Computed values

DFT-r2SCAN predicts that IrRh2 [I4/mmm] has a 300 K lattice-scattering resistivity in the basal plane of 5.317 μΩ·cm, a phonon-limited electrical resistivity ρ_c at room temperature of 6.411 μΩ·cm, an electron-phonon coupling strength λ of 0.409 and a mean free path of electrons at room temperature of 7.729 nm. SCAN+rVV10 predicts that Cu3Au-type VIr3 (using the TiIr3 cell parameters) has an electronic DOS in a window of about ±0.2 eV centered on the Fermi energy of 0.475 states/eV per atom and a mean magnitude of the group velocity on the Fermi surface of 5.262 10⁵ m/s. DFT-PBEsol predicts that Cr2InB2 [Cmmm] has a calculated energy band gap of 0.00 eV. DFT-PBEsol predicts that MgS2 [Pa-3] has a bulk modulus B of 66 GPa. DFT-HSE06 predicts that InGa2PAs2 [I-4m2] has a mean atomic volume of 23.8 Å³ per atom. DFT-HSE06 predicts that Ni2PdS4 [Cmmm] has an electronic DOS in a window of about ±0.2 eV centered on the Fermi energy of 0.368 states/eV per atom. DFT-PBEsol predicts that BeCdSn2Sb3As [Cm] has an enthalpy of formation of 0.00 eV per atom. DFT-r2SCAN gives Si2CGe [P-4m2] (-1.5% uniaxial strain along [100], other dimensions held) (remark: without LO-TO splitting) a maximum zone-center phonon frequency (no LO-TO splitting) of 674 cm^-1. rVV10 predicts that SnTe [Pnma] (-2% biaxial strain in the (100) plane) has an electronic DOS in a window of about ±0.2 eV centered on the Fermi energy of 0.041 states/eV per atom, a strain energy of 6.774 meV atom⁻¹ and a half-trace of the in-plane stress tensor (compression negative) of -1.639 GPa. optB88-vdW predicts that ordered MoSi0.5Ge0.5 [Amm2] has an electronic DOS in a window of about ±0.2 eV centered on the Fermi energy of 0.591 states/eV per atom. DFT-r2SCAN gives Ru2RhNiAl4 [Pmm2] (-3% strain along [100], no Poisson relaxation) an electron-phonon coupling strength λ of 0.096 and a mean free path of electrons at room temperature of 39.16 nm. DFT-r2SCAN predicts that LaPd2Au [P4/mmm] has a mean atomic volume of 19.5 Å³ per atom.